Calculated properties

Na3MoO4Cl [P4/nmm] | r²SCAN | net magnetization: 0.0 Bohr magnetons per atom